compound & system & method & remark & energy relative to the polar form [meV per 4-atom cell] \\
\hline
an SnS-type monolayer of SiGeSeTe (Si and Te above, Ge and Se below) & in a form with the polar displacement along the diagonal, on its own relaxed lattice & r2SCAN & not checked against measurements; the gap closes away from the polar form, so it's sensitive to the k-mesh & 61.82 \\
an SnS-type monolayer of SnSiSeTe (Si and Se above, Sn and Te below) & in a form with the polar displacement along the diagonal, on its own relaxed lattice & r2SCAN & not checked against measurements; the gap closes away from the polar form, so it's sensitive to the k-mesh & 119.94 \\
an SnS-type monolayer of SnTe & at -2% strain along the zigzag axis with the other axis held, in a form that is relaxed from a start with the two planes slid opposite ways, and the metals close together between the chalcogens, on the polar form's lattice & PBEsol & not checked against measurements; it has no polar well & 203.12 \\
SnS-type monolayer of Sn$_{2}$SSe (Sn and S above, Sn and Se below) & with the polar displacement turned along the zigzag axis, on the polar form's lattice & r2SCAN & not checked against measurements & 206.27 \\
an SnS-type monolayer of PbSnSe2 (Sn and Se above, Pb and Se below) & in a form with the polar displacement along the diagonal, on its own relaxed lattice & PBEsol & not checked against measurements & 0.06 \\
SnS-type monolayer of PbGeSe$_{2}$ (Ge and Se above, Pb and Se below) & in a form that is relaxed from a start with the two planes slid opposite ways, and the metals close together between the chalcogens, on the polar form's lattice & r2SCAN & not checked against measurements & 233.61 \\